Computed values

At the DD-RSH-CAM level, a Si-for-Al substitution in GaAl3P4 [P-43m, no. 215] shows a (+/0) charge transition level above the VBM of 2.31 eV and a (+/0) charge transition level below the CBM of 0.16 eV.
At the DD-RSH-CAM level, a H interstitial in CaBi2O4 [C2/m, no. 12] (remark: further charges may be stable) shows a (+/0) charge transition level above the VBM of 3.70 eV and a (+/0) charge transition level below the CBM of 0.09 eV.
At the HSE06 level, a Mg-for-Cu substitution in 2H-YCuO2 [P63/mmc, no. 194] shows a (+/0) charge transition level above the VBM of 2.55 eV, a (+/0) charge transition level below the CBM of 1.39 eV, a (0/-) charge transition level above the VBM of 2.66 eV, a (0/-) charge transition level below the CBM of 1.29 eV, a (-/3-) charge transition level above the VBM of 3.54 eV and a (-/3-) charge transition level below the CBM of 0.41 eV.
At the r2SCAN with HSE06 band edges level, Ba vacancy in Ba6Sc2Al4O15 [P2/c] (site 4g at 0.03 0.25 0.59) (remark: further charges may be stable) shows a (0/-) charge transition level above the VBM of 1.10 eV, a (0/-) charge transition level below the CBM of 4.27 eV, a (-/2-) charge transition level above the VBM of 1.29 eV and a (-/2-) charge transition level below the CBM of 4.08 eV.
According to HSE06, a Ge-for-As substitution in RhSbAs [P21/c, no. 14] has a (0/-) charge transition level above the VBM of 0.00 eV and a (0/-) charge transition level below the CBM of 0.59 eV.
According to DD-RSH-CAM, a Pd interstitial in 3C-SiC (remark: further charges may be stable) has a (2+/+) charge transition level above the VBM of 0.25 eV, a (2+/+) charge transition level below the CBM of 2.20 eV, a (+/0) charge transition level above the VBM of 1.14 eV and a (+/0) charge transition level below the CBM of 1.32 eV.
According to r2SCAN with HSE06 band edges, a S vacancy in stannite Cu2ZnSiS4 [I-42m, no. 121] has a (2+/0) charge transition level above the VBM of 0.40 eV and a (2+/0) charge transition level below the CBM of 2.15 eV.
At the r2SCAN with HSE06 band edges level, a Rb vacancy in RbH2I3O9 [P1, no. 1] (Wyckoff position 1a (0, 0, 0)) (remark: further charges may be stable) shows a (0/-) charge transition level above the VBM of 1.05 eV and a (0/-) charge transition level below the CBM of 3.79 eV.
According to r2SCAN with HSE06 band edges, a Ti vacancy in TiO2-B (4i site at (0.19, 0, 0.78)) has a (2+/+) charge transition level above the VBM of 0.53 eV, a (2+/+) charge transition level below the CBM of 3.85 eV, a (+/0) charge transition level above the VBM of 1.42 eV, a (+/0) charge transition level below the CBM of 2.96 eV, a (0/-) charge transition level above the VBM of 2.03 eV and a (0/-) charge transition level below the CBM of 2.34 eV.
According to r²SCAN, an As–C defect pair (As_Ge–C_Ge) in diamond-cubic Ge [Fd-3m, no. 227] has a (+/0) charge transition level above the VBM of 0.11 eV and a (0/-) charge transition level above the VBM of 0.39 eV.
At the r²SCAN level, Hf on Ga's site next to Zn on Ga's site in beta-Ga2O3 [C2/m] shows a (+/0) charge transition level above the VBM of -0.02 eV.
At the r2SCAN with HSE06 band edges level, an Al-for-Sn substitution in SnGe3O8 [Immm, no. 71] (remark: further charges may be stable) shows a (0/-) charge transition level above the VBM of 0.98 eV and a (0/-) charge transition level below the CBM of 2.30 eV.